| Formula | Space group | System | Theory | Result |
|---|---|---|---|---|
| TaSiC2 | No. 156 | +1% (0001) biaxial strain, out-of-plane dimension fixed | DFT-PBE | mean distance to the closest neighbouring atom 1.979 Å; min. Ta–1NN distance 2.053 Å; d_max from Ta to its first coordination shell 2.174 Å |
| Al2PSb | R3m | -0.8% biaxial strain in the (0001) plane | PET-MAD-S 1.6 (machine-learned potential) | volume per atom 24.5 Å^3/atom |
| W2Mn3Si | P63/mmc | -2.4% uniaxial strain along [0001] | DFT-PBEsol | DOS within ~0.4 eV of EF 1.075 states/eV per atom; near-EF spin polarization 25.65 %; largest atomic spin magnetic moment 1.186 Bohr magnetons; total energy per atom referenced to zero strain 9.798 meV atom⁻¹; σ_uniaxial (tensile > 0) -10.74 GPa |
| NbN | No. 225 | - | DFT-PBEsol | DOS within ~0.2 eV of EF 0.481 states/eV per atom; average band velocity magnitude at EF 8.447 10⁵ m/s |